DFT results

At the PBEsol on HSE06 geometries level, the germanium-germanium pair (Ge_Al–Ge_Al) in sapphire (Al2O3) (charge +1, spin 1/2, about C3 symmetry, nucleus: Al with 6 O at 1.83 to 2.00 Å, 3.4 Å from the atom with the most spin, mean of 3 alike) (remark: this charge is never the stable one; the isotropic part lacks core polarization) shows an isotropic ²⁷Al hyperfine coupling a of 6.34 MHz and an axial ²⁷Al hyperfine coupling b (A∥ = a + 2b) of 0.81 MHz. At the harmonic transition-state theory on r²SCAN+rVV10//rev-vdW-DF2 level, SiBr2CH3* → SiBrCH3* + Br* on the Si-terminated Mo5Si3(110) surface (remark: the same calculation in rev-vdW-DF2 missed its lab check on barriers; the saddle is mainly another motion than the bond's breaking) shows a log10 of the forward rate constant in s⁻¹ (200 °C) of 10.6, a log10 of the forward rate constant in s⁻¹ (300 °C) of 11.0, a log10 of the forward rate constant in s⁻¹ (400 °C) of 11.2 and a log10 of the backward rate constant in s⁻¹ (300 °C, per site at unit coverages) of 1.8.